Simulation summary

* Ti2MnPd9 (space group P4/mmm), Mg_Mn, 1 in 4: DFT-r2SCAN substitution energy E_sub -0.44 eV